Computed values

PET-OMat-S (machine-learned potential) run on Pt2Zr3Si4 (C2/m, No. 12) finished: lowest Γ-point phonon frequency excluding acoustic modes (imaginary reported as negative) = 75.48 cm^-1
SevenNet-0 (machine-learned potential) run on Cu2Fe5Pd (Imm2) finished: lowest Γ-point phonon frequency excluding acoustic modes (imaginary reported as negative) = 33.73 cm^-1
GGA-PBEsol run on SrSi2-type BaSi2, -0.75% isotropic strain within the (001) plane finished: lowest Γ-point phonon frequency excluding acoustic modes (imaginary reported as negative) = 56.98 cm^-1
GGA-PBEsol run on ZnSn2Sb2 (P3m1, No. 156) finished: lowest Γ-point phonon frequency excluding acoustic modes (imaginary reported as negative) = 50.91 cm^-1
SevenNet-0 (machine-learned potential) run on CuTa2CS2 (P3m1, No. 156) finished: lowest Γ-point phonon frequency excluding acoustic modes (imaginary reported as negative) = 74.24 cm^-1
rVV10 run on C16H12N2O8PtS4 (P-1, No. 2) finished: lowest Γ-point phonon frequency excluding acoustic modes (imaginary reported as negative) = 54.02 cm^-1
PET-OMAD-S (machine-learned potential) run on Cu3Bi (P63/mmc) finished: lowest Γ-point phonon frequency excluding acoustic modes (imaginary reported as negative) = 49.45 cm^-1
rVV10 run on MnCa2O3Br (P4/nmm, No. 129) (remark: not the ground state) finished: lowest Γ-point phonon frequency excluding acoustic modes (imaginary reported as negative) = 23.98 cm^-1
SevenNet-0 (machine-learned potential) run on Ru10TiTa (Pmmm, No. 47) finished: lowest Γ-point phonon frequency excluding acoustic modes (imaginary reported as negative) = -66.28 cm^-1
LDA run on CaCu2Al (R-3m) finished: lowest Γ-point phonon frequency excluding acoustic modes (imaginary reported as negative) = 119.9 cm^-1
PBEsol+D3(BJ) run on HgZnCdMgS4 (Pmm2, No. 25) finished: lowest Γ-point phonon frequency excluding acoustic modes (imaginary reported as negative) = 24.46 cm^-1
r²SCAN+D3(BJ) run on W5Se2 (I4/mmm, No. 139) finished: lowest Γ-point phonon frequency excluding acoustic modes (imaginary reported as negative) = 53.04 cm^-1
PET-OMat-S (machine-learned potential) run on YIrIn (C2/m) (remark: doubtful: it relaxed to a cell whose proportions differ from the given one's by over 8%) finished: lowest Γ-point phonon frequency excluding acoustic modes (imaginary reported as negative) = 79.35 cm^-1
r²SCAN run on AlSrGeH (P3m1, No. 156), -1% isotropic strain within the (10-10) plane finished: lowest Γ-point phonon frequency excluding acoustic modes (imaginary reported as negative) = 124.4 cm^-1
AM05 run on Ag3NO4 (P-43m, No. 215) finished: lowest Γ-point phonon frequency excluding acoustic modes (imaginary reported as negative) = -53.97 cm^-1
PET-OMat-S (machine-learned potential) run on AlGa4BN6 (P3m1, No. 156) finished: lowest Γ-point phonon frequency excluding acoustic modes (imaginary reported as negative) = 76.22 cm^-1